According to GGA-PBE, HfZrN2 (P-6m2) has an atomic volume of 12 Å³/atom.
According to GGA-PBEsol, the (11-20) surface of GaAlNAs (P3m1) (5.3 Å film) has a computed band gap of 0.8 eV.
At the r2SCAN+rVV10 level, an atomically thin sheet of InGaSe2 (P63mc) (4 ML) (remark: doubtful) shows an electron affinity of 4.2 eV.
At the GGA-PBE level, Hf4AgZnAlGa5 (P-1) shows an atomic volume of 17 Å³/atom.
At the r²SCAN level, a (11-20)-oriented surface of Cd2HgSeTe2 (P3m1) (6.8 Å slab) shows an electron affinity of 4.1 eV.
At the GGA-PBE level, BaSrHfZrO6 (P2/m) shows a ρ_calc of 6.713 g/cm3, a mean NN distance of 2.232 Å, an a of 5.893 Å, a b of 4.205 Å, a lattice constant c of 5.895 Å and a lattice angle β of the conventional cell of 90.34 degrees.
At the r2SCAN+rVV10 level, an atomically thin sheet of WMoSe4 (Pmmn) (2 ML) shows an electron affinity of 3.9 eV.
At the GGA-PBE level, a (110)-oriented surface of thortveitite-type scandium disilicate (10.2 Å slab) shows an electron affinity of 3.2 eV.
According to GGA-PBEsol, a (11-20)-oriented surface of AlGaAs2 (P3m1) (4.0 Å slab) has a valence band maximum below the vacuum level of 5.7 eV.
According to PW91, beta-nickel monoaluminide has a DOS within ~0.2 eV of E_F of 0.407 states/eV per atom and an average electron speed at the Fermi level of 7.466 10⁵ m/s.
According to r²SCAN, a (110)-oriented surface of CoAl7 (P2/m) (9.6 Å slab) (remark: doubtful) has a DOS within ~0.2 eV of E_F of 0.393 states/eV per atom.
At the GGA-PBEsol level, a sheet of HfPtS4 (P2/m) (2 layers) (remark: doubtful: the cells may differ in a second way, such as a distortion that only some of them made, so their differences needn't come from the stated change) shows an electron affinity of 5.3 eV.
According to r²SCAN, a manganese-for-lithium substitution in Li2PNO6 (R32) (1 in every 8 substituted) has a cell spin magnetic moment of 4.004 Bohr magnetons and a maximum spin magnetic moment on a single atom of 4.202 Bohr magnetons.
According to AM05, the (001) surface of rock-salt MgS (Fm-3m) (15.5 Å film) has a valence band maximum below the vacuum level of 5.3 eV.
At the DFT-LDA level, a nitrogen-for-sulfur substitution in zinc-blende ZnS (F-43m) (1 in every 16 substituted) (remark: doubtful) shows a substitution energy E_sub of 2.7 eV.
At the SevenNet-0 (machine-learned potential) level, MnFe5 (C2/m) shows a formation energy per atom of 0.0 eV atom⁻¹.